Computed values

compound & space group & system & functional & remark & result \\
\hline
ScTiMn4 & F-43m & -1% biaxial strain in the (111) plane & mBEEF & doubtful & magnetic moment per atom 0.53 Bohr magnetons per atom \\
ZnNaSb & F$\bar{4}$3m & - & WC & - & E$_{form}$ -0.15 eV per atom \\